Simulation summary

| formula | symmetry | functional | remark | energy of mixing from AlF3 and GaF3 in the Pm-3m structure [meV/atom] |
|---|---|---|---|---|
| ordered Al₀.₂₅Ga₀.₇₅F₃ | Im-3m | DFT-PBEsol | doubtful: the cell and its end members may not have kept one structure | 8.187 |
| Al₂GaF₉ | P-3m1 | DFT-r2SCAN | doubtful: it includes the strain energy of another functional's geometry | 4.581 |
| Al3GaF12 | Im-3m | DFT-PBEsol | - | 8.055 |